Calculated properties

SevenNet-l3i5 (machine-learned potential) gives IrNbTa2 (space group P4_2/mmc) a compression modulus of 233 GPa.

r2SCAN predicts that AgCuZrMg (space group F-43m) has a compression modulus of 104 GPa.

MACE-MPA-0 (machine-learned potential) predicts that Cd3LiNaO4 (space group Cm) has a compression modulus of 58 GPa.

PBEsol predicts that IrFrF6 (space group R-3) has a compression modulus of 9 GPa.

SevenNet-0+D3(BJ) (machine-learned potential) gives Sc4Al3InO12 (space group P-1) a compression modulus of 192 GPa.

PBEsol predicts that InNiPdZn (space group F-43m) has a compression modulus of 150 GPa.

PET-OMAD-S (machine-learned potential) gives Rh2NbTi5 (space group P-4m2) a compression modulus of 148 GPa.

MACE-MPA-0 (machine-learned potential) predicts that AgCuGe2N2O2 (space group Pm) has a compression modulus of 60 GPa.